Calculated properties

Task: estimate the WC result for In1 O1 Sr3 (space group P6₃/mmc) (remark: doubtful: it includes the strain energy of another functional's geometry).
Answer: formation energy -1.44 eV/atom